Formula; Symmetry; System; Method; Remark; Maximum zone-center phonon frequency (no LO-TO splitting) [1/cm]
tetragonal Cu₂CdTiS₄; I4̄2m, #121; -1% [100] uniaxial strain; GGA-PBEsol; without LO-TO splitting; 414
trigonal ZrTaSnSe₆; P3m1, #156; -; HSE06+D3(BJ); without LO-TO splitting; 293
tetragonal BeAg₂TiSe₄; I4̄, #82; 2 GPa; GGA-PBEsol; without LO-TO splitting; 483
orthorhombic copper germanium selenide; -; +1% biaxial strain parallel to (001); PET-MAD-S 1.6 (machine-learned potential); without LO-TO splitting; 258